Computed values

1. AgInSn (space group F-43m), (110) surface, 4.7 Å film: GAM density of states within about 0.2 eV of the Fermi level 0.458 states/eV per atom